With r2SCAN, we obtain for Cr1 Ir2 Rh9 (P4/mmm, #123) a N(E_F) with SOC of 1.04 per eV per atom and a cohesive energy E_c including the spin-orbit interaction of 5.35 eV/atom.